cobalt metal (P6_3/mmc, #194), decohesion at a (0001) layer of indium atoms substituting for cobalt, Γ_In = 4.78 nm⁻² (1 per 4 primitive 2D cells), cell charge q = 0, cleaved between atomic planes spaced by 1.98 Å | GGA-PBEsol | cleavage stress σ at an opening of 2.2 Å (unrelaxed) 4.71 GPa
elemental silicon (Fd-3m, #227), decohesion at a (111) layer of lead atoms substituting for silicon, Γ_Pb = 1.95 nm⁻² (1 per 4 primitive 2D cells), cell charge q = 0, cleaved between atomic planes spaced by 2.36 Å | r²SCAN | cleavage stress σ at an opening of 2.2 Å (unrelaxed) 2.54 GPa
copper (Fm-3m, #225), brittle cleavage parallel to the (100) crystallographic plane, split where the atomic layer spacing is 1.79 Å | r²SCAN | cleavage stress σ at an opening of 0.15 Å (unrelaxed) 12.4 GPa | cleavage stress σ at an opening of 0.3 Å (unrelaxed) 19.5 GPa | cleavage stress σ at an opening of 0.45 Å (unrelaxed) 22.8 GPa | cleavage stress σ at an opening of 0.6 Å (unrelaxed) 23.6 GPa | cleavage stress σ at an opening of 0.8 Å (unrelaxed) 21.9 GPa | cleavage stress σ at an opening of 1.05 Å (unrelaxed) 18.3 GPa
Al (Fm-3m), cleavage through a sheet of Ti on Al sites in the (111) plane, 3.63 Ti per nm² or 1 per 4 primitive cells of the plane, neutral cell, cut between atomic planes 2.30 Å apart | r²SCAN | cleavage stress σ at an opening of 0.25 Å (unrelaxed) 11.6 GPa | cleavage stress σ at an opening of 0.45 Å (unrelaxed) 14.9 GPa | cleavage stress σ at an opening of 0.52 Å (unrelaxed) 15.2 GPa | cleavage stress σ at an opening of 0.65 Å (unrelaxed) 14.7 GPa | cleavage stress σ at an opening of 0.9 Å (unrelaxed) 12.2 GPa | cleavage stress σ at an opening of 1.4 Å (unrelaxed) 7.30 GPa